Simulation summary

Q: What does HISS give for a Ge vacancy near the SiO2/strained Si0.5Ge0.5(001) interface (in-plane lattice parameter of Si) (3.7 Å into the Si0.5Ge0.5 from interface 1, at a site bonded to 1 Ge + 3 Si) (remark: one site in one model; the same calculation in HSE06 missed its lab check)?
A: The transition level above valence band of Si0.5Ge0.5 (0/-1) is 0.78 eV.